Simulation summary

Q: What does r²SCAN give for La2CrC2 (space group C2/m)?
A: The 5d orbital population per La atom (occupied states) is 2.0, the 4f orbital population per La atom (occupied states) is 0.2, the band center ε_4f − E_F of occupied La states is -1.86 eV, the 3d orbital population per Cr atom (occupied states) is 5.0, the band center ε_3d − E_F of occupied Cr states is -2.07 eV and the 2p orbital population per C atom (occupied states) is 3.2.

Task: estimate the r²SCAN result for Co3MnTe4 (space group P-43m).
Answer: 5p orbital population per Te atom (occupied states) 4.6 and band center ε_5p − E_F of occupied Te states -3.12 eV

Q: What does r²SCAN give for LaRh3Bi (space group Imma)?
A: The 5d orbital population per La atom (occupied states) is 2.1, the band center ε_5d − E_F of occupied La states is -2.82 eV, the 4f orbital population per La atom (occupied states) is 0.3, the band center ε_4f − E_F of occupied La states is -1.88 eV, the 4d orbital population per Rh atom (occupied states) is 8.4 and the band center ε_4d − E_F of occupied Rh states is -2.36 eV.

Q: What does r²SCAN give for Ca2RhZn6 (space group P-3m1)?
A: The 4d orbital population per Rh atom (occupied states) is 8.9, the band center ε_4d − E_F of occupied Rh states is -2.19 eV, the 3d orbital population per Zn atom (occupied states) is 10 and the band center ε_3d − E_F of occupied Zn states is -7.51 eV.

Q: What does r²SCAN+rVV10 give for Tl2MnZr2S6 (space group C2/m)?
A: The 3p orbital population per S atom (occupied states) is 4.7 and the occupied S 3p band center relative to the valence band maximum is -2.80 eV.

Q: What does r²SCAN+rVV10 give for C21H14BrFO2S (space group P-1)?
A: The 2p orbital population per C atom (occupied states) is 2.8, the occupied C 2p band center relative to the valence band maximum is -5.16 eV, the 1s orbital population per H atom (occupied states) is 0.7, the occupied H 1s band center relative to the valence band maximum is -5.98 eV, the 2p orbital population per O atom (occupied states) is 4.4 and the occupied O 2p band center relative to the valence band maximum is -4.33 eV.

Task: estimate the r²SCAN+rVV10 result for Cs2BeCrS4 (space group Fddd).
Answer: 5p orbital population per Cs atom (occupied states) 6.0, occupied Cs 5p band center relative to the valence band maximum -8.25 eV, 3d orbital population per Cr atom (occupied states) 4.8, occupied Cr 3d band center relative to the valence band maximum -2.64 eV, 3p orbital population per S atom (occupied states) 4.7 and occupied S 3p band center relative to the valence band maximum -2.56 eV

Q: What does r²SCAN give for YRu2Ge2B (space group P4/mmm)?
A: The 4d orbital population per Y atom (occupied states) is 2.1, the band center ε_4d − E_F of occupied Y states is -3.22 eV, the 4d orbital population per Ru atom (occupied states) is 7.4, the band center ε_4d − E_F of occupied Ru states is -3.42 eV, the 4s orbital population per Ge atom (occupied states) is 1.3 and the band center ε_4s − E_F of occupied Ge states is -9.98 eV.

Q: What does r²SCAN+rVV10 give for Ba5As4 (space group Cmce)?
A: The 5p orbital population per Ba atom (occupied states) is 6.0, the occupied Ba 5p band center relative to the valence band maximum is -13.44 eV, the 4s orbital population per As atom (occupied states) is 1.8, the occupied As 4s band center relative to the valence band maximum is -9.41 eV, the 4p orbital population per As atom (occupied states) is 4.7 and the occupied As 4p band center relative to the valence band maximum is -1.44 eV.

Q: What does r²SCAN+rVV10 give for Rb5BiO4F2 (space group Amm2)?
A: The 4p orbital population per Rb atom (occupied states) is 6.0, the occupied Rb 4p band center relative to the valence band maximum is -8.79 eV, the 6s orbital population per Bi atom (occupied states) is 1.0, the occupied Bi 6s band center relative to the valence band maximum is -7.27 eV, the 6p orbital population per Bi atom (occupied states) is 1.3 and the occupied Bi 6p band center relative to the valence band maximum is -2.34 eV.

Q: What does r²SCAN+rVV10 give for SnBS3 (space group P2_1/c)?
A: The 5s orbital population per Sn atom (occupied states) is 1.9, the occupied Sn 5s band center relative to the valence band maximum is -5.12 eV, the 5p orbital population per Sn atom (occupied states) is 1.6, the 2p orbital population per B atom (occupied states) is 2.3, the 3p orbital population per S atom (occupied states) is 4.3 and the occupied S 3p band center relative to the valence band maximum is -3.10 eV.

Task: estimate the r²SCAN+U result for ZnFe3O(PO4)3 (space group P2_1/m).
Answer: 2p orbital population per O atom (occupied states) 5.1 and occupied O 2p band center relative to the valence band maximum -3.30 eV

Q: What does r²SCAN+rVV10 give for Sr2Ca3Bi4 (space group P2_1/c)?
A: The 6s orbital population per Bi atom (occupied states) is 1.8, the occupied Bi 6s band center relative to the valence band maximum is -10.38 eV, the 6p orbital population per Bi atom (occupied states) is 4.7 and the occupied Bi 6p band center relative to the valence band maximum is -1.83 eV.

Q: What does r²SCAN give for Sc3Pd12Cu (space group P4/mmm)?
A: The 3d orbital population per Sc atom (occupied states) is 1.7, the band center ε_3d − E_F of occupied Sc states is -2.68 eV, the 4d orbital population per Pd atom (occupied states) is 9.3, the band center ε_4d − E_F of occupied Pd states is -2.74 eV, the 3d orbital population per Cu atom (occupied states) is 9.8 and the band center ε_3d − E_F of occupied Cu states is -2.12 eV.

Q: What does r²SCAN give for Ti3MnC2As2 (space group P3m1)?
A: The 4s orbital population per As atom (occupied states) is 1.6, the band center ε_4s − E_F of occupied As states is -11.43 eV, the 4p orbital population per As atom (occupied states) is 3.7 and the band center ε_4p − E_F of occupied As states is -3.59 eV.

Task: estimate the r²SCAN result for CaCuAu4Zn2 (space group R-3m).
Answer: 3d orbital population per Cu atom (occupied states) 9.8, band center ε_3d − E_F of occupied Cu states -2.59 eV, 5d orbital population per Au atom (occupied states) 9.8, band center ε_5d − E_F of occupied Au states -4.80 eV, 3d orbital population per Zn atom (occupied states) 10 and band center ε_3d − E_F of occupied Zn states -7.64 eV

Task: estimate the r²SCAN result for IrAsO4 (space group I4_1md).
Answer: 5d orbital population per Ir atom (occupied states) 6.9, band center ε_5d − E_F of occupied Ir states -3.16 eV, 4s orbital population per As atom (occupied states) 0.9, band center ε_4s − E_F of occupied As states -11.23 eV, 4p orbital population per As atom (occupied states) 1.2 and band center ε_4p − E_F of occupied As states -8.20 eV

Task: estimate the r²SCAN result for TmPtP (space group P-6m2).
Answer: 5d orbital population per Tm atom (occupied states) 2.1, band center ε_5d − E_F of occupied Tm states -3.35 eV, 5d orbital population per Pt atom (occupied states) 8.9, band center ε_5d − E_F of occupied Pt states -4.15 eV, 3p orbital population per P atom (occupied states) 3.8 and band center ε_3p − E_F of occupied P states -4.28 eV

Task: estimate the r²SCAN result for ordered SnAs0.75P0.25 (space group P4/mmm).
Answer: 5s orbital population per Sn atom (occupied states) 1.6, band center ε_5s − E_F of occupied Sn states -6.84 eV, 5p orbital population per Sn atom (occupied states) 2.1, 4s orbital population per As atom (occupied states) 1.7, band center ε_4s − E_F of occupied As states -10.87 eV and 4p orbital population per As atom (occupied states) 3.6

Q: What does r²SCAN+rVV10 give for C13H10Br2FNO (space group P-1)?
A: The 2p orbital population per C atom (occupied states) is 2.7, the occupied C 2p band center relative to the valence band maximum is -5.20 eV, the 1s orbital population per H atom (occupied states) is 0.7, the occupied H 1s band center relative to the valence band maximum is -6.12 eV, the 2p orbital population per O atom (occupied states) is 4.6 and the occupied O 2p band center relative to the valence band maximum is -3.42 eV.

Q: What does r²SCAN give for SrLa2Ru (space group R3m)?
A: The 5d orbital population per La atom (occupied states) is 2.1, the band center ε_5d − E_F of occupied La states is -1.59 eV, the 4f orbital population per La atom (occupied states) is 0.2, the band center ε_4f − E_F of occupied La states is -1.57 eV, the 4d orbital population per Ru atom (occupied states) is 7.5 and the band center ε_4d − E_F of occupied Ru states is -1.81 eV.

Task: estimate the r²SCAN result for KNiPuS3 (space group Cmcm).
Answer: 3p orbital population per K atom (occupied states) 6.0, occupied K 3p band center relative to the valence band maximum -14.10 eV, 3d orbital population per Ni atom (occupied states) 8.6, occupied Ni 3d band center relative to the valence band maximum -2.09 eV, 6d orbital population per Pu atom (occupied states) 2.5 and 5f orbital population per Pu atom (occupied states) 5.2

Task: estimate the r²SCAN result for Ni8Ir2Zn (space group C2/m).
Answer: 3d orbital population per Ni atom (occupied states) 8.8, band center ε_3d − E_F of occupied Ni states -2.18 eV, 5d orbital population per Ir atom (occupied states) 8.0, band center ε_5d − E_F of occupied Ir states -3.76 eV, 3d orbital population per Zn atom (occupied states) 10 and band center ε_3d − E_F of occupied Zn states -7.36 eV

Task: estimate the r²SCAN result for WMoNiRu (space group Pmmm).
Answer: 4d orbital population per Ru atom (occupied states) 7.3 and band center ε_4d − E_F of occupied Ru states -3.08 eV

Task: estimate the r²SCAN result for ordered NiGe0.25Si0.75 (space group P2_1/m).
Answer: 3d orbital population per Ni atom (occupied states) 8.9, band center ε_3d − E_F of occupied Ni states -2.95 eV, 4s orbital population per Ge atom (occupied states) 1.5, band center ε_4s − E_F of occupied Ge states -9.45 eV, 4p orbital population per Ge atom (occupied states) 2.9 and band center ε_4p − E_F of occupied Ge states -4.59 eV

Q: What does r²SCAN give for Lu6SeO12 (space group R-3)?
A: The 5d orbital population per Lu atom (occupied states) is 1.2, the occupied Lu 5d band center relative to the valence band maximum is -2.91 eV, the 4f orbital population per Lu atom (occupied states) is 14, the occupied Lu 4f band center relative to the valence band maximum is -1.82 eV, the 4p orbital population per Se atom (occupied states) is 1.5 and the occupied Se 4p band center relative to the valence band maximum is -6.55 eV.

Task: estimate the r²SCAN result for SrRhIrB2 (space group I-4m2).
Answer: 4d orbital population per Rh atom (occupied states) 8.2, band center ε_4d − E_F of occupied Rh states -3.63 eV, 5d orbital population per Ir atom (occupied states) 7.9, band center ε_5d − E_F of occupied Ir states -3.95 eV, 2p orbital population per B atom (occupied states) 2.5 and band center ε_2p − E_F of occupied B states -4.03 eV

Task: estimate the r²SCAN+U result for CsTl2UCl6 (space group R3).
Answer: 5f orbital population per U atom (occupied states) 3.2, occupied U 5f band center relative to the valence band maximum -0.08 eV, 3p orbital population per Cl atom (occupied states) 5.5 and occupied Cl 3p band center relative to the valence band maximum -3.98 eV

Task: estimate the r²SCAN result for Li2TmScSe4 (space group P2/m).
Answer: 5d orbital population per Tm atom (occupied states) 1.9, 3d orbital population per Sc atom (occupied states) 1.6, 4p orbital population per Se atom (occupied states) 4.9 and occupied Se 4p band center relative to the valence band maximum -2.06 eV

Task: estimate the r²SCAN result for CeRhAl4Si2 (space group P4/mmm).
Answer: 3p orbital population per Al atom (occupied states) 2.0, band center ε_3p − E_F of occupied Al states -4.07 eV, 3p orbital population per Si atom (occupied states) 2.9 and band center ε_3p − E_F of occupied Si states -4.00 eV

Q: What does r²SCAN give for SrLaPt4 (space group F-43m)?
A: The 5d orbital population per La atom (occupied states) is 2.3, the band center ε_5d − E_F of occupied La states is -3.14 eV, the 4f orbital population per La atom (occupied states) is 0.2, the band center ε_4f − E_F of occupied La states is -2.51 eV, the 5d orbital population per Pt atom (occupied states) is 9.0 and the band center ε_5d − E_F of occupied Pt states is -3.31 eV.

Task: estimate the r²SCAN result for Sc3Mg3In2 (space group Amm2).
Answer: 3d orbital population per Sc atom (occupied states) 2.0, band center ε_3d − E_F of occupied Sc states -1.18 eV, 5s orbital population per In atom (occupied states) 1.4, band center ε_5s − E_F of occupied In states -5.82 eV, 5p orbital population per In atom (occupied states) 3.3 and band center ε_5p − E_F of occupied In states -2.16 eV